RPBE//r2SCAN+rVV10 predicts that the etch step (*O)3SiF + H2O(g) → (*O)2SiF(OH) + *OH (H2O breaking the Si-O back bond) on α-cristobalite SiO2(101) with 4.9 NH2 per 100 Å² (1.63 nm² supercell) (remark: not checked against measurements; the surface is metastable, as it has a lower form) has an adsorption energy ΔE_ads of the unreacted species (more negative = more strongly bound) of -0.22 eV and a reaction energy from separated reactants to product of 0.26 eV.